DFT results

| formula | space group | system | theory | remark | result | experimental value |
|---|---|---|---|---|---|---|
| CdZnF₄ | Cmmm | - | PET-OMAD-S+D3(BJ) (machine-learned potential) | - | volume 13.2 Å³/atom | - |
| MoRu | P6̄m2 | - | DFT-LDA | - | theoretical band gap 0.00 eV | Mo0.5Ru0.5 (alloy): band gap = 0 eV (a metal, no gap) |
| Ga6PN5 | P31m | - | MACE-MPA-0 (machine-learned potential) | - | shear modulus (Hill average) 70.48 GPa; Young's modulus (Hill average) 175.5 GPa; highest zone-centre vibration of the computed cell 524.7 cm⁻¹; energy of mixing from GaN and GaP in the P63mc structure 152.4 meV/atom; Poisson's ratio (Hill average) 0.245; Vickers hardness (empirical estimate) 10.64 GPa | - |
| Hf₂S₃O(001) surface | P2₁ | film 6.6 angstroms in thickness | HSE06@PBE | - | electron affinity 3.82 eV | - |
| NaLiTaNbO₆ | C2 | neutral Cu interstitial defect (Cuᵢ), 30 atoms per supercell | AM05 | - | net spin moment of the cell 1 μB; largest spin moment on one atom 0.149 μB | - |
| Co2AsI | P-6m2 | (11-20) surface, 9.0 Å film | DFT (PBE) | doubtful: it includes the strain energy of another functional's geometry | surface energy 0.36 J/m2 | - |
| SnGe₂SeTe₂(112̄0) surface | P3m1 | film 6.4 angstroms in thickness | PET-MAD-S 1.6 (machine-learned potential) | doubtful: the cell's symmetry or starting geometry may have kept it from a lower structure | surface energy 0.43 J/m2 | - |
| In₂BP₂As | I4̄m2 | neutral In-on-As antisite (In(As)), 30-atom supercell, elemental reference states | DFT (PBE) | doubtful: it includes the strain energy of another functional's geometry | defect formation energy 1.71 eV | - |